First-principles data

According to HLE17, a neutral missing Hf atom (site 2 of 2) in Hf4SnAsN2 (P-6m2, #187) (32 atoms per supercell) (remark: doubtful) has a near-Fermi-level density of states (DOS, window half-width ≈ 0.4 eV) of 0.365 states/eV per atom.

According to DFT (r2SCAN), CoPt2Ni2Si4 (P3m1, #156) has a heat of formation of -0.3 eV/atom.

At the DFT-PBEsol level, a P atom occupying a Te lattice site in TlSe-type InTe (1/16 substitution) (remark: doubtful: it includes the strain energy of another functional's geometry) shows a substitution energy of 0.9 eV.

At the r²SCAN+rVV10 level, a Te atom occupying a Zn lattice site in orthorhombic perovskite ZnGeO3 (1/8 substitution) shows a substitution energy of 5.9 eV.

At the r²SCAN+rVV10 level, Li substituting for Sn in Ag2SnTiS4 (Pmn21) (1 in 4) (remark: doubtful: the moment doesn't fit the electron count, so bands are partly filled on this k-mesh) shows a computed widest band gap in the vicinity of the Fermi level of 0.777 eV and a computed electronic gap between occupied and empty levels of 0.000 eV.

According to DFT (r2SCAN), a neutral Mn-on-Pt antisite (site 3 of 3) in MnPt5 (C2/m, #12) (36 atoms per supercell) has a near-Fermi-level density of states (DOS, window half-width ≈ 0.4 eV) of 0.905 states/eV per atom, a spin polarization ratio near the Fermi energy of 2.26 %, a total spin magnetic moment of the cell of 4.607 μB and a largest single-site spin moment (m_max) of 4.180 μB.

According to DFT (LDA), In3Te4 (R-3m) has a near-Fermi-level density of states (DOS, window half-width ≈ 0.4 eV) of 0.273 states/eV per atom.

At the DFT (r2SCAN) level, a neutral missing O atom (site 1 of 3) in RbO4Br (Pnma, #62) (48-site supercell, all Δμ = 0 relative to the elemental phases) shows a ΔEf of -0.5 eV.

At the DFT-PBEsol level, the (1 0 0) facet of Co2Ge (Pnma, #62) (7.4 Å thick) shows a surface energy γ of 2.0 J/m².

According to r²SCAN+SOC, the (1 0 1) facet of Hf2Cu2Ga (P4/mbm, #127) (13.2 Å thick) (remark: doubtful: it includes the strain energy of another functional's geometry) has a surface energy γ of 2.1 J/m².

According to hybrid DFT (HSE06), a thin film exposing the (11-20) face of In4P3Sb (roughly 11 Å in thickness, a {110} face of the cubic parent, outermost antimony substituted with bismuth) has a conduction band minimum below the vacuum level of 3.8 eV.

According to hybrid DFT (HSE06), an atomically thin sheet of Co3NiO8 (R-3m, #166) (1-layer slab) has a VBM depth below vacuum of 9.6 eV.